SevenNet-l3i5+D3(BJ) (machine-learned potential) run on triclinic NbTe₂Br₂ (space group P1̄), fixed NbSe₂Br₂ cell finished: lowest ω_opt(Γ) (< 0 if imaginary) = 56.57 cm-1
PET-OMAD-S (machine-learned potential) run on tetragonal W₂B (ditungsten boride) (space group I4/mcm), +4.5% strain along [100], no Poisson relaxation finished: lowest ω_opt(Γ) (< 0 if imaginary) = 26.63 cm-1
HSE06 run on tetragonal CaPdRuGe₂ (space group I4̄m2) finished: lowest ω_opt(Γ) (< 0 if imaginary) = 146.2 cm-1
HISS run on monoclinic Mg₂Pt (space group C2/c) finished: lowest ω_opt(Γ) (< 0 if imaginary) = 70.77 cm-1
PBEsol run on tetragonal BaSiN₂ (space group I4̄2d), biaxially strained by +0.8% in the (110) plane finished: lowest ω_opt(Γ) (< 0 if imaginary) = 72.15 cm-1, ⟨ε∞⟩ = 6.192, polarization-averaged long-wavelength refractive index = 2.488
r2SCAN run on rhombohedral Na₂HfWO₆ (space group R3̄) (remark: doubtful: two programs disagree under PBEsol) finished: lowest ω_opt(Γ) (< 0 if imaginary) = -31.19 cm-1
r2SCAN run on orthorhombic Sc₂HfPt₃ (space group Immm) finished: lowest ω_opt(Γ) (< 0 if imaginary) = 68.98 cm-1
r2SCAN run on Zr6Ta3Ir2Rh (space group Cmmm), +0.75% biaxial strain in the (100) plane finished: lowest ω_opt(Γ) (< 0 if imaginary) = -27.15 cm-1